{"compound": "monoclinic ZrSn₂Te₆", "space_group": "C2/m", "method": "rVV10", "formation energy per atom [eV per atom]": -0.3}
{"compound": "In4AuCu", "space_group": "I422", "method": "AM05", "formation energy per atom [eV per atom]": -0.1}